Computed values

r²SCAN run on wurtzite-type AlN with calcium substituted on 16.7% and zirconium on 16.7% of the cation sites, (0001) epitaxial film, -3% biaxial strain, alloy modeled by one Al32Ca8Zr8N48 SQS (remark: not checked against measurements) finished: cell parameter a = 3.210 angstrom, unit-cell dimension along the c axis = 5.312 angstrom
rev-vdW-DF2 run on S interstitial embedded within the layer of free-standing single-layer Janus 2H-MoSSe finished: charge state with the lowest formation energy at midgap E_F = 0.00 e
DD-PBE0 on r2SCAN geometries run on an extra Sn atom in fluorosilicate glass (SiOF) with 7% F, mean over cells' lowest sites (remark: not checked against measurements; the glass is a bond-switching model) finished: ε(+2/+1) − E_v = 4.99 eV, ε(+1/0) − E_v = 6.84 eV
r2SCAN+rVV10 run on nickel cluster containing 5 atoms, supported on molybdenum(110), lowest total energy among the structures sampled, no cluster-surface reaction (remark: this method missed its lab check) finished: binding energy per atom relative to isolated adatoms (positive = bound) = 0.27 eV, reaction energy for cluster(N) → cluster(N−1) + isolated adatom, all adsorbed = 0.35 eV, E/atom above the bulk metal = 0.10 eV, binding energy per atom relative to free atoms (positive = bound) = 4.75 eV, fragmentation energy into adsorbed clusters of 3 and 2 atoms = 0.42 eV
PBEsol + transition-state theory with r2SCAN vibrations run on ScSi in Cmcm, Sc on Si's site paired with one Si vacancy (remark: the same calculation in r2SCAN missed its lab check on diffusion in compounds) finished: log10(D_defect,c / cm² s⁻¹) at 300 °C = -17.6
r²SCAN run on amorphous mixed oxide of indium, gallium and zinc in the atomic proportions 2:2:1, In atom (bonded to 5 O; 3.38 Å from the defect) at interstitial H (charge +1; as a hydroxyl; nearest metals Ga at 2.2 Å, Ga at 2.5 Å, Ga at 2.7 Å, In at 2.8 Å and Ga at 3.3 Å) (remark: such values missed their lab check, which had only other elements; a learned potential made the glass) finished: ¹¹⁵In NMR quadrupolar coupling parameter C_Q = -389 MHz, asymmetry η_Q of the quadrupole coupling tensor = 0.83
HSE06-D3(BJ)//r2SCAN+rVV10 run on silanol-terminated SiO2(101) in the α-cristobalite structure, α_OH = 4.9 OH/nm² (single silanols only), reaction O-SiMe2(NMe2)* + H → O-SiMe(NMe2)* + CH4 (ligand's removal by a hydrogen atom; following O-H* + SiMe2(NMe2)2 → O-SiMe2(NMe2)* + HNMe2; the grafted Si is bonded to one O of the surface), A = 1.63 nm² per surface cell (remark: not checked against measurements) finished: surface reaction barrier from the adsorbed reactant, E_act = 1.21 eV, energy of the transition state above the separated reactants = 1.19 eV, reverse activation barrier measured from the adsorbed final state = 1.97 eV, overall kinetic barrier for reaction and desorption (largest cumulative climb between any state and a later one) = 1.21 eV
transition-state theory on ωB97M-V//r2SCAN+rVV10 run on otherwise H-covered Si(001)-2×1, reaction Cl* + H* → HCl(g) (recombinative desorption) with one atom from each of two neighbouring top atoms that aren't dimerised (GeH-Cl and GeH-H), 2.36 nm² cell (remark: r2SCAN+rVV10 missed its lab check on barriers; a higher saddle may lie on the way; a lower path may exist; the surface rearranged as it relaxed) finished: log10 of the rate coefficient for crossing the barrier, in s⁻¹, at 400 °C = -1.1, log10 of the rate coefficient for crossing the barrier, in s⁻¹, at 600 °C = 2.1, log10 of the rate coefficient for crossing the barrier, in s⁻¹, at 800 °C = 4.2, log10 of the rate coefficient for crossing the barrier, in s⁻¹, at 1000 °C = 5.6
B2GP-PLYP-D3(BJ)//ωB97X-D3(BJ) run on gas-phase dissociative ionization e⁻ + GaCl2(dmp) → GaCl(dmp) + Cl⁺ + 2 e⁻, dmp: 3-dimethylaminopropyl (remark: not checked against measurements) finished: E_th (thermochemical, 0 K) = 17.58 eV
scalar-relativistic LDA run on S + I system (two neutral atoms in free space), lowest-energy electronic solution found, classical scattering integral over the repulsive part of the pair potential, energy as E_CM (remark: not checked against measurements) finished: σ_MT(E = 100 eV) = 4.54 Å², σ_MT(E = 300 eV) = 2.69 Å², σ_MT(E = 1000 eV) = 1.35 Å², σ_MT(E = 3000 eV) = 0.647 Å²
HSE06 on r2SCAN geometries run on amorphous InGaZnO4, Ga atom (neighbours O at 1.80, 1.87, 1.87 and 1.89 Å; nearest metal Ga at 3.12 Å; 3.16 Å from the defect) at interstitial H (charge 0; as H on metal; nearest metals Zn at 1.9 Å, In at 2.7 Å, Ga at 2.9 Å, Ga at 3.2 Å and In at 3.2 Å) (remark: a learned potential made the glass; the structure isn't a minimum in HSE06; this method's Ga and In couplings were 30 to 70% too small in two measured radicals; the isotropic part lacks core polarization; this form is never the stable one in HSE06) finished: isotropic average Tr(A)/3 of the ⁶⁹Ga hyperfine tensor = -16.6 MHz, principal value of A(⁶⁹Ga) with the smallest magnitude = -15.6 MHz, intermediate-magnitude principal value of the ⁶⁹Ga hyperfine tensor = -16.8 MHz, principal value of A(⁶⁹Ga) with the largest magnitude = -17.4 MHz
r2SCAN-D4//ωB97X-D3(BJ) run on gas-phase DI process e⁻ + SbH2(NCO) → 2e⁻ + SbH2⁺ + NCO (remark: not checked against measurements) finished: E_th (thermochemical, 0 K) = 11.92 eV
rev-vdW-DF2//r2SCAN+rVV10 run on W (110), bare, pentakis(dimethylamido)tantalum adsorbed, A = 1.13 nm² per cell (remark: this method missed its lab check on desorption; the adsorbed molecule has a nearly broken bond) finished: E_ads of the molecule (negative = bound) = -2.05 eV
r2SCAN-D4//ωB97X-D3(BJ) run on gaseous CClI, name: chloroiodomethylene finished: adiabatic ionization potential = 8.36 eV
RPBE + dilute-defect thermodynamics with r2SCAN vibrations run on ruthenium aluminide in Pm-3m, Ru interstitial, Ru-Ru split interstitial at an Ru site, axis close to ⟨010⟩ (remark: not checked against measurements; uses lower magnetic states in which it wasn't relaxed) finished: log10 c_eq (per lattice site) at 400 °C, stoichiometric composition = -35.1, log10 of the equilibrium defect concentration per lattice site at 400 °C with 0.2 at.% excess Al = -37.5, log10 of the equilibrium defect concentration per lattice site at 400 °C with 0.2 at.% excess Ru = -32.8
DD-r2SCAN run on ordered Hf0.5Zr0.5O2 in Pc, O vacancy next to Al at the Hf position, ordered alloy, lowest-energy configuration for each charge state (remark: its two charges lie on unlike sites or axes; not checked against measurements) finished: ε(+1/0) − E_v = 4.42 eV, rate of change with pressure of E_T − E_V for the (+1/0) level = -42 meV/GPa, pressure coefficient of E_C − ε(+1/0) = 56 meV/GPa